Calculated properties

amorphous InGaO_x (In/Ga = 1/2), In atom (bonded to 5 O; 3.64 Å from the defect) at interstitial H (charge +1; as a hydroxyl; nearest metals Ga at 2.4 Å, Ga at 2.5 Å, In at 2.5 Å, Ga at 2.6 Å and In at 2.8 Å) by r²SCAN (remark: such values missed their lab check, which had only other elements; a learned potential made the glass) → QCC C_Q for In-115 -98 MHz, quadrupole asymmetry parameter η 0.74
amorphous InGaO_x (In/Ga = 2/1), In atom (bonded to 6 O at 2.05 to 2.52 Å), quenched structure 8, no defects by r²SCAN (remark: such values missed their lab check, which had only other elements; a learned potential made the glass) → QCC C_Q for In-115 340 MHz, quadrupole asymmetry parameter η 0.38
amorphous indium gallium zinc oxide with an atomic ratio of In:Ga:Zn = 3:2:1, In atom (bonded to 6 O; 2.93 Å from the defect) at interstitial H (charge -1; as a hydroxyl; nearest metals Ga at 2.4 Å, Ga at 2.5 Å, In at 2.6 Å, In at 2.9 Å and Ga at 3.3 Å) by r²SCAN (remark: such values missed their lab check, which had only other elements; a learned potential made the glass; metals trap two of the electrons, and in HSE06 such forms are almost never as stable as charge +1) → QCC C_Q for In-115 133 MHz, quadrupole asymmetry parameter η 0.73
amorphous In-Ga-Zn oxide (In:Ga:Zn = 10:1:1), In atom (bonded to 6 O at 2.11 to 2.41 Å), defect-free, quenched sample 6 by HSE06 on r²SCAN geometries (remark: such values missed their lab check, which had only other elements; a learned potential made the glass) → QCC C_Q for In-115 354 MHz